Computed values

MoRuIrO₆ [P3m1, No. 156], (0001) biaxial strain, ε = +0.5%; HSE06 hybrid DFT; density of states N(E) averaged over approximately EF ± 0.2 eV 0.162 states/eV per atom; spin polarization near the Fermi level 22.24 %; maximum spin magnetic moment on a single atom 1.401 μ_B; strain-induced change in total energy 0.935 meV atom⁻¹; mean in-plane stress σ∥ (positive = tensile) 3.080 GPa
V₂FePd₅ [I4/mmm, No. 139]; DFT (PBEsol); density of states N(E) averaged over approximately EF ± 0.2 eV 1.052 states/eV per atom; spin polarization near the Fermi level -19.18 %; Voigt–Reuss–Hill shear modulus 84.49 GPa; VRH Young's modulus 223.0 GPa; elastic stiffness c11 268.3 GPa; elastic stiffness c12 189.4 GPa
Mo3Au2 [I4/mmm]; mBEEF; density of states N(E) averaged over approximately EF ± 0.2 eV 0.648 states/eV per atom
Nb₂Zr₄B₃C [C2, No. 5]; r2SCAN meta-GGA; density of states N(E) averaged over approximately EF ± 0.2 eV 0.647 states/eV per atom
AgCu₃Ga₂ [P3m1, No. 156]; DFT (PBEsol); density of states N(E) averaged over approximately EF ± 0.2 eV 0.293 states/eV per atom; directionally averaged bare plasma frequency 8.141 eV; Drude ħω_p (ab-plane component) 8.298 eV; c-axis unscreened plasma energy 7.818 eV; mean ρ0 × λ over crystal directions 8.123 10⁻¹⁶ Ω m²; basal-plane resistivity scaling figure of merit (ρ0λ) 7.491 10⁻¹⁶ Ω m²
TiAuZnGa [Pmmm]; r2SCAN meta-GGA; density of states N(E) averaged over approximately EF ± 0.2 eV 0.507 states/eV per atom; mean Fermi speed 4.899 10⁵ m/s; directionally averaged bare plasma frequency 4.833 eV; mean ρ0 × λ over crystal directions 11.72 10⁻¹⁶ Ω m²
SrPdAl₃ [I4mm, No. 107], under +1.12% shear between [001] and [110]; HISS; density of states N(E) averaged over approximately EF ± 0.2 eV 0.332 states/eV per atom; strain-induced change in total energy 0.219 meV atom⁻¹; shear stress 0.364 GPa
CdY₂Ag [P4/mmm, No. 123], (001) biaxial strain, ε = -1.2%; mBEEF; density of states N(E) averaged over approximately EF ± 0.2 eV 0.702 states/eV per atom; mean Fermi speed 4.011 10⁵ m/s; strain-induced change in total energy 1.916 meV atom⁻¹; mean in-plane stress σ∥ (positive = tensile) -0.949 GPa
CaMgSi₂Al [I4̄m2, No. 119]; DFT-LDA; density of states N(E) averaged over approximately EF ± 0.2 eV 0.391 states/eV per atom
Hf₂Zr₂O [P3̄m1, No. 164]; WC; density of states N(E) averaged over approximately EF ± 0.2 eV 0.834 states/eV per atom
SrCuAg [P6̄m2, No. 187]; mBEEF; density of states N(E) averaged over approximately EF ± 0.2 eV 0.393 states/eV per atom
HfFeIrIn [F4̄3m, No. 216]; r²SCAN+rVV10; density of states N(E) averaged over approximately EF ± 0.2 eV 0.164 states/eV per atom; mean Fermi speed 2.118 10⁵ m/s
TiPdGe [P-6m2]; OFR2; density of states N(E) averaged over approximately EF ± 0.2 eV 0.484 states/eV per atom; mean Fermi speed 3.752 10⁵ m/s
Nb₂S [P4/nmm, No. 129], under uniaxial strain of +3% in the [110] direction; GFN1-xTB (tight binding) (remark: doubtful: it relaxed to a cell whose proportions differ from the given one's by over 8%); density of states N(E) averaged over approximately EF ± 0.2 eV 1.453 states/eV per atom; strain-induced change in total energy 7.422 meV atom⁻¹; axial stress under uniaxial loading (tensile positive) 3.912 GPa
V₃Mo₂ [R3̄m, No. 166], -2.25% [0001] uniaxial strain, lateral dimensions fixed; r2SCAN meta-GGA; density of states N(E) averaged over approximately EF ± 0.2 eV 0.879 states/eV per atom; strain-induced change in total energy 6.667 meV atom⁻¹; axial stress under uniaxial loading (tensile positive) -6.516 GPa
Sb3GaN2As2 [Cmm2]; HSE06 hybrid DFT; density of states N(E) averaged over approximately EF ± 0.2 eV 0.205 states/eV per atom
CoCuAl₂ [Fm3̄m, No. 225]; SCAN; density of states N(E) averaged over approximately EF ± 0.2 eV 0.508 states/eV per atom; mean Fermi speed 5.564 10⁵ m/s
WTi₃C₄ [Amm2, No. 38]; r²SCAN+SOC; density of states N(E) averaged over approximately EF ± 0.2 eV 0.401 states/eV per atom
TiAgAl5 [P4/mmm]; r2SCAN meta-GGA; density of states N(E) averaged over approximately EF ± 0.2 eV 0.348 states/eV per atom
Mn₂FeAl₃ [P4/mmm, No. 123], under +4.5% shear between [001] and [110]; v2-sregTM; density of states N(E) averaged over approximately EF ± 0.2 eV 0.578 states/eV per atom; spin polarization near the Fermi level -53.15 %; maximum spin magnetic moment on a single atom 2.081 μ_B
MoNi₅ [P6̄2m, No. 189]; OFR2; density of states N(E) averaged over approximately EF ± 0.2 eV 1.156 states/eV per atom
NbNi4Ga [C2/m], +2% biaxial strain in the (010) plane; DFT-LDA; density of states N(E) averaged over approximately EF ± 0.2 eV 0.762 states/eV per atom
Ag4Pt2GaSi [P-6m2], on the lattice of Mg4Pt2GaSi; DFT (PBEsol); density of states N(E) averaged over approximately EF ± 0.2 eV 0.412 states/eV per atom
TaV₂Ge₆ [C222, No. 21], same cell size and shape as TaNb₂Ge₆; DFT-LDA; density of states N(E) averaged over approximately EF ± 0.2 eV 0.552 states/eV per atom
Lu2PdAg [P4/mmm], on the lattice of Y2PdAg; PBEsol+U+SOC; density of states N(E) averaged over approximately EF ± 0.2 eV 0.663 states/eV per atom
Y₃AuNiCuAl₃ [P6̄, No. 174]; HSE06 hybrid DFT; density of states N(E) averaged over approximately EF ± 0.2 eV 0.539 states/eV per atom
Y₂PtCu [Amm2, No. 38]; r²SCAN+SOC; density of states N(E) averaged over approximately EF ± 0.2 eV 0.585 states/eV per atom
ordered Ta₀.₅Nb₀.₅TiC [P3m1, No. 156], same cell size and shape as TaNbMo₂C₂; LDA+SOC; density of states N(E) averaged over approximately EF ± 0.2 eV 0.947 states/eV per atom
NiBi₂ [C2/m, No. 12]; WC; density of states N(E) averaged over approximately EF ± 0.2 eV 0.460 states/eV per atom
Hf4AsC2S [P-6m2]; HSE06 hybrid DFT; density of states N(E) averaged over approximately EF ± 0.2 eV 0.277 states/eV per atom
Ra₂YMoO₆ [Fm3̄m, No. 225], (001) biaxial strain, ε = +0.75%; r²SCAN+rVV10; density of states N(E) averaged over approximately EF ± 0.2 eV 0.390 states/eV per atom; strain-induced change in total energy 1.705 meV atom⁻¹; mean in-plane stress σ∥ (positive = tensile) 2.339 GPa
BaZn₄Si₃ [P4/mmm, No. 123]; mBEEF; density of states N(E) averaged over approximately EF ± 0.2 eV 0.209 states/eV per atom